4H-CSi, V<sub>C</sub>–Mg<sub>Si</sub> center, 4H phase, S = 1/2 center at the C h site and Si k site, net charge -1 e, local symmetry close to Cs
functional: PBEsol on HSE06 geometries
total spin population on the C atoms: 0.28 electrons
total spin population on the Mg atoms: 0.03 electrons
total spin population on the Si atoms: 0.69 electrons